DFT results

Rh$_2$SnSr in P6$_3$/mmc by r2SCAN => resistivity × MFP, worst axis 28.5 ×10⁻¹⁶ Ω m²
Y2Co3Al in P63/mmc by r2SCAN => resistivity × MFP, worst axis 32.5 ×10⁻¹⁶ Ω m², spin polarization of the current 15 %
CHf$_2$Ni$_2$Rh$_4$ in I4/mmm by r2SCAN => resistivity × MFP, worst axis 366 ×10⁻¹⁶ Ω m²
CoTaZn$_2$ in P4mm by r2SCAN => resistivity × MFP, worst axis 20.4 ×10⁻¹⁶ Ω m²
Ir$_4$LaMg$_8$ in I4/mmm by r2SCAN => resistivity × MFP, worst axis 24.2 ×10⁻¹⁶ Ω m²
Ga$_5$Ir$_6$Sc in Cmmm by r2SCAN => resistivity × MFP, worst axis 27.8 ×10⁻¹⁶ Ω m²
Ag$_5$InSr$_{12}$ in Immm by r2SCAN => resistivity × MFP, worst axis 56.1 ×10⁻¹⁶ Ω m²
Cu$_2$MnTe$_3$ in P2$_1$/m by r2SCAN+rVV10 => resistivity × MFP, worst axis 83.6 ×10⁻¹⁶ Ω m², spin polarization of the current 45 %
ordered Zr$_{0.8}$Ti$_{0.2}$Fe in P4/mmm by r2SCAN => resistivity × MFP, worst axis 13.1 ×10⁻¹⁶ Ω m², spin polarization of the current 26 %
epsilon-niobium nitride by r2SCAN => resistivity × MFP, worst axis 8.13 ×10⁻¹⁶ Ω m²
AgGe$_4$La$_2$Ni$_3$ in P$\bar{4}$m2 by r2SCAN => resistivity × MFP, worst axis 21.5 ×10⁻¹⁶ Ω m²
TaMnNi in Imma by r2SCAN => resistivity × MFP, worst axis 20.4 ×10⁻¹⁶ Ω m²
PdZnZr in P6$_3$/mmc by r2SCAN => resistivity × MFP, worst axis 12.6 ×10⁻¹⁶ Ω m²
Fe$_3$Y in P6$_3$/mmc by r2SCAN => resistivity × MFP, worst axis 28.6 ×10⁻¹⁶ Ω m², spin polarization of the current 69 %
AuGa$_4$Pd$_3$Y$_2$ in P$\bar{4}$m2 by r2SCAN => resistivity × MFP, worst axis 19.3 ×10⁻¹⁶ Ω m²
Co$_4$CrGa$_3$ in P4/mmm by r2SCAN => resistivity × MFP, worst axis 138 ×10⁻¹⁶ Ω m²
Ti4AlBi2 in I4/mcm by r2SCAN => resistivity × MFP, worst axis 52.9 ×10⁻¹⁶ Ω m², spin polarization of the current 19 %
GaIn$_2$La$_3$ in P$\bar{3}$m1 by r2SCAN => resistivity × MFP, worst axis 29.8 ×10⁻¹⁶ Ω m²
Au$_4$Cu$_4$Ge in I4/mmm by r2SCAN => resistivity × MFP, worst axis 12.9 ×10⁻¹⁶ Ω m²
Ni$_3$RuSc$_4$ in P4/mmm by r2SCAN => resistivity × MFP, worst axis 11.8 ×10⁻¹⁶ Ω m²
AgAu$_2$Zn$_4$ in P2$_1$/m by r2SCAN => resistivity × MFP, worst axis 17.5 ×10⁻¹⁶ Ω m²
Zr2CrSi2 in C2/m by r2SCAN => resistivity × MFP, worst axis 60.5 ×10⁻¹⁶ Ω m²
Au$_3$RuY$_4$ in P4/mmm by r2SCAN => resistivity × MFP, worst axis 14.6 ×10⁻¹⁶ Ω m²
I$_2$PRa$_3$ in C2/m by r2SCAN+rVV10 => resistivity × MFP, worst axis 42.5 ×10⁻¹⁶ Ω m²
Y4RhIn in C2/c by r2SCAN => resistivity × MFP, worst axis 37.7 ×10⁻¹⁶ Ω m², spin polarization of the current 1 %
Ca2AgGaN in P21/m by r2SCAN => resistivity × MFP, worst axis 49.8 ×10⁻¹⁶ Ω m²
La2Ni3Ga in P63/mmc by r2SCAN => resistivity × MFP, worst axis 26.6 ×10⁻¹⁶ Ω m², spin polarization of the current 19 %
Au$_3$Sc$_2$Zn$_5$ in Cmc2$_1$ by r2SCAN => resistivity × MFP, worst axis 54.5 ×10⁻¹⁶ Ω m²
Ca$_2$LaS$_3$ in Immm by r2SCAN => resistivity × MFP, worst axis 26.2 ×10⁻¹⁶ Ω m²
Ge$_2$SnY$_2$ in P4/mbm by r2SCAN => resistivity × MFP, worst axis 22.5 ×10⁻¹⁶ Ω m²
Cu2PdSiTe4 in I-42m by r2SCAN+rVV10 => resistivity × MFP, worst axis 25.2 ×10⁻¹⁶ Ω m²
Ba7Sb3O2 in I4/mmm by r2SCAN+rVV10 => resistivity × MFP, worst axis 115 ×10⁻¹⁶ Ω m²